We ran B3LYP-D4/C-PCM on the second transition state in the aqueous oxidation of the Si-Si bond of SiH(NH2)2-SiH3 (a cluster model of silicon-rich nitride) by peracetic acid (3 further explicit waters, etchant at 1 mol/L, multistep oxidation; at this point: 2 Si-O bonds form, Si-Si breaks and O-O breaks) and found that its Si–Si_LG distance (LG: leaving group) is 2.456 Å, its magnitude of the imaginary vibrational frequency is 476 cm-1, its bond-forming Si–O distance is 2.867 Å and its attack angle relative to the bond to the leaving group is 99 °.